{"compound": "4H-SiC/SiO2 heterostructure formed on the polar faces (model no. 2)", "system": "Si dangling bond (backed by three C) (charge 0; spin moment 1 μB; 0.8 Å into the 4H-SiC from the interface at the Si face (0001) of 4H-SiC; nearest its centre are Si at 0.0 Å, C at 1.9 Å and C at 1.9 Å) in a stack", "method": "PBEsol on HSE06 geometries", "remark": "atoms' shifts narrowly missed their lab check; one small model of the interface", "initial-state C 1s BE with the defect minus that without it, for one atom 3.1 Å from the defect center [eV]": 0.00, "initial-state O 1s BE with the defect minus that without it, for one atom 3.2 Å from the defect center [eV]": -0.01, "initial-state O 1s BE with the defect minus that without it, for one atom 3.3 Å from the defect center [eV]": -0.01, "initial-state O 1s BE with the defect minus that without it, for one atom 3.4 Å from the defect center [eV]": 0.05}